First-principles data

We ran HSE06 on r2SCAN geometries on an O atom (bonded to 1 In and 2 Ga at 1.85 to 2.24 Å) in low-density amorphous InGaZnO4 (4.75 g/cm³) (quenched sample no. 2, free of defects) (remark: such values missed their lab check; a learned potential made the glass) and found that its ¹⁷O quadrupole coupling constant (C_Q) is -5.06 MHz.